- Y2TaNbO8 in P2, 1 + 1 superlattice: DFT (PBEsol) (remark: doubtful) effective mass of electrons 3.01 m₀
- Cd4TeSSe2 in P3m1, 2 + 2 superlattice: r2SCAN meta-GGA heat of formation -0.69 eV atom⁻¹
- TaNbCTe in Imm2: rVV10 (remark: doubtful: the average over energy may be far from the value at the Fermi level itself, and can even change the other way) electronic DOS in a window of about ±0.4 eV centered on the Fermi energy 0.404 states/eV per atom
- Cd2MnNiO4 in P3m1, trigonal, 2 + 2 superlattice: optB88-vdW (remark: not the ground state) computed electronic band gap 0.00 eV